When tetragonal antiperovskite Cr$_{3}$NAs is calculated with HSE12, the calculated electronic band gap is 0.00 eV.
When neutral antisite Sb on the Sn sublattice (SbSn) in magnesium tin antimonide (Mg$_{4}$SnSb) (P4/mmm, #123) (periodic cell with 48 atoms) is calculated with DFT-PBEsol (remark: doubtful), the density of states within about 0.4 eV of the Fermi energy is 0.404 states/eV per atom.